Formula  Symmetry  Method  Electron-phonon resistivity at 300 K [μΩ-cm]
intermetallic Nb2WMo2  I4/mmm  r2SCAN  5.4
AgCu2Al2  Cm  PBEsol  8.9